Simulation summary

compound; system; functional; remark; reaction energy per molecule relative to the uncoated surface and gas-phase molecules (negative = favorable) [eV]
bare (10-10) surface of AlN; ordered monolayer of the sulfonic acid C18H38O3S (R-SO3H → RSO3* + H*, R = octadecyl, H* on a surface anion), 2.59 molecules per nm², 2 per cell; r2SCAN+rVV10 on rev-vdW-DF2 geometries; not checked against measurements; -6.58